Computed values

a mean-field microkinetic model on r²SCAN+rVV10//rev-vdW-DF2 (worse than guessing on published processes) run on thermal ALD MoSi2 from MoCl4 + Si3H8 (in that order) on Mo/Si-terminated tetragonal MoSi2(110), doses: 10 Pa for 2 s then 100 Pa for 10 s, with 5 s purges (remark: this model missed its lab check; a dose's limit may be the assumed depth at some temperatures; near this end, the outcome rests on a by-product's vapour pressure, which is very unsure) finished: top of the ALD temperature window over a 50 to 400 °C sweep = 400 °C
a mean-field microkinetic model on rev-vdW-DF2 (worse than guessing on published processes) run on thermal ALD of Rh on Rh(100) using CpRh(C2H4)2 followed by H2, doses: 10 Pa for 2 s then 100 Pa for 10 s, with 5 s purges (remark: this model missed its lab check; the precursor already loosens a ligand as it lands; the model has no sink for the precursor's carbon, so any that stays limits growth; no sign that the precursor is stable; rests on which adsorbates are assumed to crowd each other; the precursor may go on decomposing, so the real window may end far lower; the film may be impure; the window has gaps) finished: top of the ALD temperature window over a 50 to 400 °C sweep = 400 °C